DFT-r2SCAN gives La3Co2Si3 (P21/m) a net spin moment of 0.00 μB/atom.
DFT-r2SCAN gives orthorhombic Co1 Y3 Zn2 (Pnma) a net spin moment of 0.00 μB/atom.
DFT-r2SCAN gives tetragonal Ga4 Ir5 Mn1 (P4/mmm) a net spin moment of 0.00 μB/atom.
DFT-r2SCAN gives CaNpS3 (Pnma) a net spin moment of 0.60 μB/atom.
DFT-r2SCAN gives orthorhombic La1 Si2 Sr1 (Cmcm) a net spin moment of 0.00 μB/atom.
DFT-r2SCAN predicts that monoclinic Li2 Na1 Np3 S6 (C2/m) has a net spin moment of 1.00 μB/atom.
r²SCAN+U predicts that monoclinic Cu2 F8 Ni1 (P21/c) has a net spin moment of 0.00 μB/atom.
DFT-r2SCAN gives monoclinic Ag2 Cu1 Pd8 (C2/m) a net spin moment of 0.12 μB/atom.
DFT-r2SCAN predicts that rhombohedral Fe3 Ge1 Nb2 (R-3m) has a net spin moment of 0.00 μB/atom.
DFT-r2SCAN predicts that YCoB4 (I4/mmm) has a net spin moment of 0.00 μB/atom.
DFT-r2SCAN gives monoclinic Pt5 Rh5 Ru2 (C2/m) a net spin moment of 0.00 μB/atom.
DFT-r2SCAN predicts that Zr10MnBi5 (I422) has a net spin moment of 0.00 μB/atom.
r²SCAN+rVV10 gives orthorhombic CHCuN7 (P212121) a net spin moment of 0.00 μB/atom.
r²SCAN+U+rVV10 predicts that trigonal As1 I6 Mn1 Tl1 (P312) has a net spin moment of 0.00 μB/atom.
r²SCAN+U predicts that cubic F6 Ni1 Pb1 Rb2 (Fm-3m) has a net spin moment of 0.00 μB/atom.
DFT-r2SCAN gives tetragonal Fe2 Si2 Sr1 (I4/mmm) a net spin moment of 0.00 μB/atom.
r²SCAN+U predicts that Zn3FeO4 (Amm2) has a net spin moment of 0.00 μB/atom.
r²SCAN+U+rVV10 predicts that trigonal Bi1 Br6 K1 Ni1 (P312) has a net spin moment of 0.00 μB/atom.
DFT-r2SCAN gives orthorhombic Co5 Ga6 Ru1 (Cmmm) a net spin moment of 0.00 μB/atom.
r²SCAN+U gives Fr2RbCoF6 (Immm) a net spin moment of 0.00 μB/atom.
r²SCAN+rVV10 gives monoclinic Cr2 K2 Te6 U1 (C2/m) a net spin moment of 0.73 μB/atom.
DFT-r2SCAN predicts that Na4AgTeO6 (C2/c) has a net spin moment of 0.08 μB/atom.
DFT-r2SCAN predicts that cubic Ni7 V1 (Fm-3m) has a net spin moment of 0.30 μB/atom.
r²SCAN+U+rVV10 gives Cs2NaMoBr6 (Fm-3m) a net spin moment of 0.00 μB/atom.